{"compound": "monoclinic BiSb3Se3Te3", "space_group": "Cm, no. 8", "system": "Bi_{Sb}× defect (site 2 of 3), 30-site supercell", "method": "HSE06@PBE", "calculated energy gap between occupied and unoccupied states [eV]": 0.016}
{"compound": "hexagonal lithium iodate(10-10) slab", "space_group": "P63, no. 173", "system": "slab thickness = 18.7 Å", "method": "WC", "remark": "doubtful: it includes the strain energy of another functional's geometry", "surface energy γ [J/m2]": 0.61}